Si0.5Ge0.5 biaxially strained to match the underlying Si(001) substrate, Ge atom (bonded to 3 Si at 2.40 to 2.49 Å; 2.1 Å from the defect's centre; 7.8 Å into the Si0.5Ge0.5 from the other interface) at a Si vacancy (charge -1; spin moment 1 μB; 7.7 Å into the Si0.5Ge0.5 from the interface) in a stack | PBEsol ΔSCF on HSE06 geometries (remark: atoms' shifts narrowly missed their lab check; one small model of the interface) | contribution of initial-state effects to the germanium 2p XPS shift compared with the same atom without the defect: -0.53 eV | final-state contribution to the Ge 2p core-level shift relative to the same atom without the defect: -0.21 eV